Calculated properties

amorphous MoO3 with an OH density of 4.1 nm⁻², as a model of native Mo oxide, reaction O-H* + MoO2(acac)2 → O-MoO(OH)(acac)2* (MoO2(acac)2 = bis(acetylacetonato)dioxomolybdenum), 1.46 nm² surface unit cell / HSE06-D3(BJ)//r2SCAN+rVV10 (remark: not checked against measurements; one patch of a glass that a learned potential made) / reaction energy before product desorption, relative to the separated reactants -0.63 eV
a free-standing (111) film of 5 cation layers cut from polar orthorhombic (Pca21) HfO2, polar axis c, with 3 H2O taken up on each face per 45 Å² cell / r2SCAN+rVV10 (remark: not checked against measurements) / average bond length in cation layer 1 from the positive polar surface 2.111 Å / average bond length in cation layer 2 from the positive polar surface 2.117 Å / average bond length in cation layer 3 from the positive polar surface 2.121 Å / average bond length in cation layer 4 from the positive polar surface 2.120 Å / average bond length in cation layer 5 from the positive polar surface 2.125 Å